At the r2SCAN+rVV10 level, the (104̄) surface plane of rhenium dioxytrifluoride (ReO₂F₃) in P2₁/c (OF (out of ReO₂F₂) termination above ReOF (out of ReO₂F₂) and F) shows a surface energy per unit area of 0.2 J m⁻².
At the r²SCAN level, the (101̄0) surface plane of BaZn₂F₆ in P3̄1m (half a layer of BaF₂ termination above Zn) shows a displacement of surface fluorine atoms away from the middle of the slab of -0.05 Å and a displacement of surface barium atoms away from the middle of the slab of -0.60 Å.
At the HSE level, Li_{Mg} in rutile magnesium difluoride (remark: further charges may be stable) shows a ZPL position for electron capture by a center of charge 0 of 8.55 eV, a relaxation energy for electron capture in charge state 0 of 1.67 eV, an average phonon energy for electron capture in charge state 0 of 55 meV, a lower limit of the Huang-Rhys parameter for electron capture at q = 0 of 30.7, a classical electron capture barrier for charge state 0 of 7.06 eV and an emission maximum assuming radiative electron capture by a center of charge 0 of 6.88 eV.
According to r²SCAN, the (101̄1) surface plane of LaIr₃ in R3̄m (half a layer of La termination above Ir) has a surface energy per unit area of 1.8 J m⁻².